Computed values

At the HSE level, ordered In$_{0.5}$Ga$_{0.5}$As [P$\bar{4}$2c] shows a computed band gap of 0.69 eV. Experiment gives In0.5Ga0.5As (alloy, F-43m) a band gap of 0.81 eV.
According to HSE, rocksaline WMgN$_2$ has a computed band gap of 1.56 eV.
According to HSE, WCu$_3$O$_6$ [Pa$\bar{3}$] has a computed band gap of 3.50 eV.
At the HSE level, Zr$_7$Mg$_{16}$BiO$_{32}$ [P2/m] shows a computed band gap of 1.50 eV.